Al3FeZr (No. 62) / r2SCAN meta-GGA / shear modulus μ 66.4 GPa / Young's modulus 165 GPa / Poisson ratio 0.25 / density ρ 4.62 g/cm3 / bulk modulus under hydrostatic loading 108 GPa / universal anisotropy index A^U 0.26
MnNdRbTe3 (No. 63) / r2SCAN+rVV10 shifted to the HSE06 gap / refractive index along the a axis at 589 nm 3.08 / RI at 589 nm (along b) 2.64 / refractive index n in the crystallographic c direction at λ = 589 nm 3.10
InZnMg2Sr (No. 107) / r2SCAN meta-GGA / free-carrier plasma frequency 5.80 eV / rms electron group velocity at E_F 7.36 ×10⁵ m/s / λ × ρ_0 11.1 ×10⁻¹⁶ Ω m² / minimum unscreened plasma frequency 5.75 eV / max. plasma freq. 5.90 eV / resistivity–mean free path product along the best axis 10.8 ×10⁻¹⁶ Ω m²
HgLiSBr (No. 51) / r2SCAN+rVV10 / average QTAIM atomic volume of Li 3.8 Å3 / average QTAIM atomic volume of Hg 25.2 Å3 / average QTAIM atomic volume of S 32.3 Å3 / average QTAIM atomic volume of Br 40.1 Å3
NiCo3Cr (No. 2) / r2SCAN meta-GGA / electronic density of states at the Fermi level N(E_F) 0.84 per eV per atom
TiBeBaO4 (No. 8) / r2SCAN shifted to the HSE06 gap / direct absorption onset at α = 1 μm⁻¹ 5.96 eV / calculated absorption edge offset above E_g 0.13 eV / direct absorption onset at α = 10 μm⁻¹ 6.31 eV / direct contribution to the absorption coefficient at 589 nm 0.00 per μm / η_max of an ideal 0.5 μm thick solar cell (direct transitions only) 0.0 %
Cs4H2S (No. 122) / HSE06 hybrid DFT / calculated minimum vertical gap between the valence and conduction bands 3.77 eV / calculated fundamental gap including spin–orbit effects 3.61 eV
Sr5B4TeO14 (P4/mnc) / r2SCAN meta-GGA / number of 2p electrons per oxygen atom in filled states 5.1 / occupied O 2p band centre relative to the VBM -2.49 eV